{"compound": "N on O's site in amorphous In-Ga-Zn oxide (In:Ga:Zn = 4:2:3)", "system": "at an O site originally bonded to Ga at 1.85 Å, In at 2.09 Å, In at 2.14 Å", "method": "DFT-r2SCAN", "remark": "a learned potential made the glass; not checked against measurements, and a related check on crystals missed; a single hole may be bound too weakly; one site in one model; includes a lasting rearrangement of the glass", "defect correlation energy U_eff [eV]": 0.80}